DFT results

compound & space group & system & functional & remark & energy of substitution [eV] \\
\hline
trigonal ordered Cd0.5Hg0.5S & No. 156 & Bi(S) (next to 4 Cd), 1 in 16 & DFT (PBEsol) & - & 2.81 \\
monoclinic NbWS4 & No. 8 & Ta(Nb) (site 1 of 2), 1 in 6 & r2SCAN+D3(BJ) & - & -0.01 \\
tetragonal In4BiTe3 & No. 139 & P(Te) (site 1 of 2), 1 in 12 & r2SCAN meta-GGA & - & 0.86 \\
Cs5Nb2S4Cl9 & Immm & V substituting for Nb, 1 in 4 & r2SCAN meta-GGA & - & 1.41 \\
tetragonal PtPd5As & No. 123 & Al(As), 1 in 4 & DFT (PBEsol) & - & -0.64 \\
stannite Cu2CdSnSe4 & I-42m & W substituting for Cu, 1 in 8 & HSE06 hybrid DFT & doubtful: it includes the strain energy of another functional's geometry & 4.21 \\
triclinic Cd3Hg3S5Se & No. 1 & Ga(Hg) (site 1 of 3), 1 in 9 & DFT (PBEsol) & - & -0.72 \\
monoclinic ordered Ta0.5Nb0.5As0.5P0.5 & No. 9 & Pb(As) (site 1 of 2), 1 in 8 & DFT-LDA & doubtful: it includes the strain energy of another functional's geometry & 3.37 \\